A neutral O vacancy (V<sub>O</sub>) in LaMgNO [#26] (32-atom supercell, elemental reference states) was studied in BLYP (remark: doubtful: it includes the strain energy of another functional's geometry), where its formation energy equals 6.20 eV.
Within DFT-PBEsol, a neutral Mo vacancy in W5MoAl2 [P-4m2] (32-atom cell, from the pure elements) is found to have a formation energy of 3.72 eV.
A neutral Ba vacancy (V<sub>Ba</sub>) in BaP<sub>2</sub>Rh<sub>2</sub> [#139] (25-atom supercell, elemental reference states) was studied in DFT-PBEsol, where its formation energy equals 2.59 eV.
Within DFT-HSE06, neutral S on the Se site (S<sub>Se</sub>) (next to 1 Pt and 2 Sn) in a sheet of PtS<sub>2</sub>Se<sub>2</sub>Sn (36-atom supercell, elemental reference states) is found to have a formation energy of -0.12 eV.
Within SevenNet-l3i5 (machine-learned potential), a neutral O vacancy (6-fold site) in BaCaTa2O6 [P4/mmm] (30-atom cell, from the pure elements) (remark: doubtful: a label or description may not fit the structure that was computed) is found to have a formation energy of 5.99 eV.
The neutral B interstitial (B<sub>i</sub>) in Ba<sub>2</sub>MoO<sub>6</sub>Ti [#139] (30-atom supercell, elemental reference states) was studied in DFT-r2SCAN, where its formation energy equals 6.78 eV.
Within MACE-MPA-0 (machine-learned potential), neutral P on the Al site (P<sub>Al</sub>) (site 3 of 6) in Al<sub>3</sub>As<sub>2</sub>P [#6] (48-atom supercell, elemental reference states) is found to have a formation energy of 2.08 eV.
Within DFT (LDA), a neutral O vacancy in K2Sc2As2O [I4/mmm] (35-atom cell, from the pure elements) (remark: doubtful: it includes the strain energy of another functional's geometry) is found to have a formation energy of 6.60 eV.
A neutral Al vacancy (V<sub>Al</sub>) (next to 6 Al, 2 Au and 2 Pd) in Al<sub>6</sub>Au<sub>2</sub>Pd [#12] (45-atom supercell, elemental reference states) was studied in DFT-PBEsol, where its formation energy equals 2.15 eV.
A neutral Cr vacancy in ScWCr4 [F-43m] (24-atom cell, from the pure elements) was studied in DFT (LDA) (remark: doubtful: it includes the strain energy of another functional's geometry), where its formation energy equals 3.35 eV.
A neutral Sr vacancy (V<sub>Sr</sub>) (site 1 of 2) in PdSrTe [#187] (36-atom supercell, elemental reference states) was studied in DFT-r2SCAN, where its formation energy equals 3.36 eV.
Within DFT-HSE06, a neutral Fe vacancy (V<sub>Fe</sub>) (site 1 of 2) in Fe<sub>6</sub>Ga<sub>6</sub>Y [#71] (26-atom supercell, elemental reference states) (remark: doubtful: it includes the strain energy of another functional's geometry) is found to have a formation energy of 1.51 eV.